Task: estimate the DFT-r2SCAN result for K2Cd(CO3)2 in R-3m.
Answer: nearest neighbours (C–O) 1.29 Å, nearest neighbours (Cd–O) 2.28 Å and nearest neighbours (K–O) 2.79 Å

Task: estimate the DFT-r2SCAN result for Co4Zn9 in I-43m.
Answer: mean Bader charge (Co) -0.15 e and mean Bader charge (Zn) 0.07 e

Task: estimate the r2SCAN+U shifted to the HSE06 gap result for MnV(PO4)2 in #1.
Answer: refractive index at long wavelengths 1.88, electronic permittivity 3.55, refractive index at 589 nm 1.85, birefringence at long wavelengths 0.060, birefringence at 589 nm 0.130 and onset of direct absorption at 1 per μm 1.85 eV

Task: estimate the DFT-r2SCAN result for Mg3PdBi in #11.
Answer: wavelength (dip in reflectance) 440 nm and reflectance (dip in reflectance) 52 %

Task: estimate the DFT-r2SCAN result for Cs2NaPuF6 in #225.
Answer: electron density of states mass 32 m_e, effective density of conduction states at 300 K 4.6e+21 per cm³, distance to the next conduction band of its spin 0.00 eV, distance to the conduction bottom of the other spin 1.27 eV, hole density of states mass 32 m_e and effective density of valence states at 300 K 4.5e+21 per cm³

Task: estimate the DFT-r2SCAN result for Y2Ag7Al3 in #10.
Answer: bulk modulus 97 GPa

Task: estimate the DFT-r2SCAN result for MgIn4SnS8 in R3m.
Answer: absorption of a small sphere in water (400 to 700 nm) 3.2 μm²/μm³ and absorption of a small sphere in water (700 to 1350 nm) 1.7 μm²/μm³

Task: estimate the DFT-r2SCAN result for CsAgRu2O8 in R-3.
Answer: nearest neighbours (Ru–O) 1.73 Å, nearest neighbours (Ag–O) 2.30 Å and nearest neighbours (Cs–O) 3.19 Å